PET-OMAD-S+D3(BJ) (machine-learned potential) run on RbKSnCl6 in I-4 (remark: without LO-TO splitting) finished: maximum zone-center phonon frequency (no LO-TO splitting) = 312 cm-1
PBEsol run on Ag2ZnSnS2Te2 in Fmm2 finished: length of lattice vector a = 8.030 Å, unit-cell edge length b = 8.547 Å, cell length c = 12.28 Å, D_calc = 5.668 g cm⁻³, avg. NN distance r_NN = 2.478 Å
LDA run on CdGe2Br6 in No. 12 finished: hole conductivity effective mass (directional harmonic mean) = 1.308 mₑ
LDA run on LuMn2Sn2 in No. 139 (remark: not the ground state; doubtful: it includes the strain energy of another functional's geometry) finished: E_form = 0.01 eV atom⁻¹
r²SCAN run on ScZrTaO6 in No. 102, at p = 5 GPa finished: V/N = 12.0 Å³ per atom
PBEsol+SOC run on Sc4BiSe3 in No. 47, uniaxial strain ∥ [010]: -1.2% finished: calculated bandgap energy = 0.00 eV
MACE-MPA-0 (machine-learned potential) run on ReRuFeAl in No. 216 finished: G_H = 33.64 GPa, Hill-averaged Young's modulus = 96.31 GPa, elastic stiffness coefficient c11 = 235.8 GPa, elastic stiffness coefficient c12 = 234.1 GPa, elastic stiffness coefficient c44 = 108.1 GPa, Poisson's ratio (Voigt–Reuss–Hill average) = 0.432
MEAM (force field) run on L10 NiFe, uniaxial strain ∥ [110]: +2.25% (remark: without LO-TO splitting) finished: maximum zone-center phonon frequency (no LO-TO splitting) = 262 cm-1